- KTa(PO₄)₂ (C2/m, no. 12): r²SCAN net magnetic moment μ 0.00 μB/atom
- Cs8Co2Se6I3 (Cm): r2SCAN+rVV10 net magnetic moment μ 0.00 μB/atom
- Y₃Ga₅ (Cmcm, no. 63): GGA-PBE net magnetic moment μ 0.00 μB/atom
- LiTl9Mn3F24 (Pmm2): r2SCAN+U net magnetic moment μ 0.00 μB/atom
- (H₂OCl)(SO₃Cl) (Cm, no. 8): r2SCAN+rVV10 net magnetic moment μ 0.00 μB/atom
- Sc₂Mn₃Ge (Ama2, no. 40): r²SCAN net magnetic moment μ 0.00 μB/atom
- inverse perovskite Ti₃InN: r²SCAN net magnetic moment μ 0.00 μB/atom
- Ta₂CSe₂ (P-3m1, no. 164): r2SCAN+rVV10 net magnetic moment μ 0.00 μB/atom
- SrCN₂ (I4/mcm, no. 140): HSE06 net magnetic moment μ 0.00 μB/atom
- Si₃As₄ (P-43m, no. 215): r²SCAN net magnetic moment μ 0.00 μB/atom
- LaWMo₃N₅ (P4mm, no. 99): r²SCAN net magnetic moment μ 0.00 μB/atom
- Lu₂Hf₃O₉ (P1, no. 1): GGA-PBE net magnetic moment μ 0.00 μB/atom
- La₇B₂N₉ (P3, no. 143): r2SCANh net magnetic moment μ 0.00 μB/atom
- FeCoPt₂ (Pmmn, no. 59): r2SCAN+rVV10 net magnetic moment μ 1.45 μB/atom
- Sr₂Hf₂Ta₂O₁₁ (C2/c, no. 15): HSE06 net magnetic moment μ 0.00 μB/atom
- Li₆AlP₃ (Cm, no. 8): LAK net magnetic moment μ 0.00 μB/atom